Compound & Symmetry & Case & Functional & Remark & Result \\
\hline
gaseous BiCl & - & name: bismuth monochloride & CCSD(T)//ωB97X-D3(BJ) & not checked against measurements & vertical IE 8.17 eV; first adiabatic ionization energy 8.18 eV; vertical electron affinity 1.43 eV; electron affinity (adiabatic) 1.65 eV; negative-ion vertical detachment energy 1.64 eV \\
pristine W(110) & - & Cl atom (bonded to 3 W of the surface) of the adsorbed product of the step SiH2Cl2 → SiH2Cl* + Cl*, areal coverage of 0.88 per square nanometer & PBEsol ΔSCF on r2SCAN+rVV10 geometries & its lab check passed, but had no case like this; the product may have lower forms & BE(Cl 2p3/2) relative to the Fermi edge with single-line experimental calibration 199.69 eV \\
[Ru(C₂O₄)(H₂O)₄] dissolved in water & - & octahedral, singlet, ligand bound by 2 carboxyl O; ligand, in any protonation state: oxalate & B3LYP-D4/C-PCM with 12 explicit outer waters & - & average distance from ruthenium to the coordinated carboxyl oxygen 2.087 Å; mean Ru–O(aqua) distance 2.155 Å; no. of H-bonds donated to outer H₂O 8; nHB accepted from outer-shell waters 5 \\
a-Ta₂O₅ with an OH site density of 4.7 sites/nm² & - & tricarbonyl(2,3-dimethylbutadiene)ruthenium adsorbed, 1.27 nm² surface unit cell & rev-vdW-DF2//r2SCAN+rVV10 & not checked against measurements; one patch of a glass that a learned potential made; the slab has a lower form & energy of molecular adsorption, with negative values meaning bound -0.97 eV \\
gaseous Ta(NtBu)(NH2)3 & - & name: triamido(tert-butylimido)tantalum & B2GP-PLYP-D3(BJ)//ωB97X-D3(BJ) & not checked against measurements & vertical IE 8.62 eV; first adiabatic ionization energy 7.83 eV \\
monolayer of MoS2 & - & one impact of a neutral 15 eV Ar atom, incident along the normal, aimed at a point 0.1 Å from the highest atom, which is S, on a line that passes 0.10 Å from S at the top and 1.73 Å from Mo 1.6 Å below the top, slab at 0 K, depths below the host's highest atom, negative above it & r2SCAN molecular dynamics & one trajectory, not a mean & instantaneous penetration depth of the projectile at 1.3 fs -3.74 Å; instantaneous penetration depth of the projectile at 8.9 fs -3.09 Å; instantaneous penetration depth of the projectile at 16.7 fs -2.44 Å; instantaneous penetration depth of the projectile at 25.1 fs -1.80 Å; instantaneous penetration depth of the projectile at 29.4 fs -1.56 Å; instantaneous penetration depth of the projectile at 56.8 fs -1.26 Å \\
one Co atom on free-standing pristine graphene, at 4% biaxial tension & - & - & r2SCAN+rVV10 & not checked against measurements & activation energy for penetration of the sheet from the site where it lands 4.42 eV \\
solid Ga2(C8H15N2)2(Me)4 (C8H15N2 has SMILES CC(C)(C)N=C1CCC[N-]1) & - & molecular crystal, space group P21/c, 4 formula units per primitive cell, hypothetical packing copied from the Al analogue & rev-vdW-DF2 & - & ρ 1.390 g/cm^3; unique-axis cell parameter 17.907 Å \\
low-density a-InGaZnO₄ model with ρ = 5.53 g·cm⁻³ & - & Ga atom (neighbours O at 1.82, 1.83, 1.85 and 1.87 Å; nearest metal Ga at 2.89 Å), quenched structure 8, no defects & r2SCAN meta-GGA & not checked against measurements; a learned potential made the glass & ΔEB(Ga 1s, initial state) with respect to the pristine-film Ga average 0.23 eV \\
CF₂ on amorphous Si₂N₂O with 1.7 NH₂/nm², 3.4 OH/nm² and 3.4 NH/nm² & - & intact molecule, surface coverage 0.85 nm^-2 & r2SCAN+rVV10 & one small patch, and a learned potential made the glass; the surface is metastable, as it has a lower form; at best metastable, as a reacted form is lower in r2SCAN+rVV10 & Bader charge on the adsorbate (net, positive for electron loss) -0.29 e; ΔE_vac on adsorption 0.57 eV \\
sulfur at the Σ3 (111) coherent twin boundary with a [11̄0] tilt axis in fcc iridium & - & substitutional solute on the Ir site, 3.12 atoms nm⁻² & PBEsol + Landauer transport & the same calculation in r2SCAN missed its lab check on pure metals' clean boundaries; may not be converged & segregation-induced change in GB specific resistance 0.296 fΩ m²; area-specific resistance 0.392 fΩ m²; mean reflection coefficient for electrons 42.9 %; Landauer conductance per unit area 1.092 ×10¹⁵ S/m² \\
amorphous In-Ga-Zn-O (In:Ga:Zn = 1:3:2) & - & Ga atom (bonded to 4 O at 1.82 to 1.86 Å), quenched structure 1, no defects & HSE06 on r2SCAN geometries & such values missed their lab check; a learned potential made the glass & C_Q (e²qQ/h) of ⁷¹Ga 11.7 MHz \\
hexagonal lanthanum oxide & P3̄m1, #164 & substitutional Sr on the La site, lowest formation energy configuration for each q & DD-r2SCAN & not checked against measurements & minimum eigenvalue of the elastic dipole tensor P(q = -1), electron chemical potential at the VBM (positive for a defect that expands the host) 0.5 eV; elastic dipole tensor, middle principal component, q = -1, EF at VBM, positive if the defect expands the lattice 2.7 eV; P_max(q = -1, EF = E_VBM), largest eigenvalue of the elastic dipole tensor (positive = expansion) 2.7 eV \\
alpha-quartz silica & - & complex of an interstitial H atom and substitutional Hf on the Si site, M_tot = 1 μ_B at q = 0, M_tot = 0 μ_B at q = -1, metastable state at q = -1 & HSE06 hybrid DFT & one charge is never the lowest (negative U); such energies were too low in their lab check & vertical emission energy for recombination of a conduction band electron with the defect in charge state 0 1.30 eV; vertical optical ionization energy, electron to the conduction band, initial charge state -1 5.36 eV; Eem for hole capture at q = -1 (vertical, if radiative) 2.46 eV; vertical photoionization energy for hole emission from charge state 0 6.53 eV \\
hydroxylated α-Al2O3(0001), with 15.3 bridging OH per nm² & - & O atom (in CH3O3S; bonded to S, and to Al of the surface; accepting an H bond from O) of the adsorbed product of the step OH* + MeSO3H → O3SMe* + H2O, coverage 0.73 per nm² & HSE06 ΔSCF on r2SCAN+rVV10 geometries & its lab check passed, but had no case like this; the product may have lower forms & O 1s XPS binding energy referred to the vacuum level of the surface before adsorption and calibrated to a single measured peak 536.50 eV; ΔBE(O 1s) vs. the substrate peak 2.35 eV \\
gas-phase reaction TaEt5 + HF → TaEt4F + C2H6 & - & - & transition-state theory on ωB97M(2)//PBE0-D3(BJ) & not checked against measurements; the reactants first form a complex; the barrier from the reactants' complex may be much higher & log10(k′/s⁻¹), with k′ the pseudo-first-order rate constant at 100 Pa co-reactant and 200 °C 2.7; log10(k′/s⁻¹), with k′ the pseudo-first-order rate constant at 100 Pa co-reactant and 300 °C 2.6; log10(k′/s⁻¹), with k′ the pseudo-first-order rate constant at 100 Pa co-reactant and 400 °C 2.5 \\
single Zn atom on freestanding 1H-NbS₂ monolayer with one S vacancy in the top S layer & - & initial adsorption site, atom arriving from below & rev-vdW-DF2 & the same calculation in r2SCAN+rVV10 missed its lab check & z coordinate relative to the sheet's mid-plane -3.08 Å \\
surface reaction Ru(CH₃C(O)CHC(CH₂)O)_ads → Ru_ads + CH₃C(O)CHC(CH₂)O_ads on Ru(0001) & - & - & rev-vdW-DF2 & this method missed its lab check & activation energy from the adsorbed reactant 0.51 eV \\
an isolated pair of neutral Y and Os atoms & - & lowest electronic state found, spin-unrestricted & scalar-relativistic r2SCAN & - & difference between the numbers of majority- and minority-spin electrons at 1.5 Å 1; difference between the numbers of majority- and minority-spin electrons at 1.6 Å 1; difference between the numbers of majority- and minority-spin electrons at 1.8 Å 1; difference between the numbers of majority- and minority-spin electrons at 2 Å 1 \\
otherwise hydrogen-terminated Si(001) 2x1 surface with rebonded SB-type steps & - & reaction SiCl4(g) → SiCl3* + Cl* (dissociative adsorption) at the two atoms of the upper terrace's last dimer (bare Si and bare Si), surface cell area 4.73 nm² & HSE06-D3(BJ)//r2SCAN+rVV10 with a ωB97M-V cluster correction & r2SCAN+rVV10 missed its lab check on barriers; a barrierless path may exist & forward reaction barrier from the adsorbed state 0.53 eV; apparent activation energy (TS relative to the separated reactants) 0.01 eV; energy barrier of the reverse step 2.65 eV; overall activation energy, largest rise from any state to a later one 0.53 eV \\
β-Si3N4 & P63/m & Zr on Si's site, neutral, 1e20 defects/cm³ & PBEsol (partly with r2SCAN force constants) + T-matrix and Boltzmann transport & the same calculation in r2SCAN missed its lab check; may not be converged in the phonon mesh; this method makes the pure crystal's conductivity far too high & phonon thermal conductivity normal to the c-axis at 300 K 44.9 W m⁻¹ K⁻¹; lattice thermal conductivity along the c axis at 300 K 82.4 W m⁻¹ K⁻¹ \\
bare Mo(110) & - & reaction Si(OH)(OtBu)3 → Si(OtBu)3* + OH* (Si(OH)(OtBu)3 = tris(tert-butoxy)(hydroxy)silane), 1.12 nm² cell & RPBE//r2SCAN+rVV10 & not checked against measurements & E(adsorbed products) − E(separated reactants), with the surface annealed 0.49 eV \\
the gas-phase ion-pair formation e⁻ + AlMe2I → AlMe2⁺ + I⁻ + e⁻ & - & - & CCSD(T)//ωB97X-D3(BJ) & not checked against measurements & thermodynamic energy threshold E_thr at 0 K 6.97 eV \\
Cr3Si-type Mo₃Sn & - & (110) surface orientation, in-plane transport direction orthogonal to [001], no grain boundaries, purely diffuse surface scattering & r2SCAN + a Boltzmann size-effect model & not checked against measurements; its bulk resistivity comes from a calculation that missed its lab check & resistivity at 295 K for a film thickness of 5 nm 25.9 μΩ-cm; resistivity at 295 K for a film thickness of 10 nm 21.7 μΩ-cm; resistivity at 295 K for a film thickness of 20 nm 19.6 μΩ-cm \\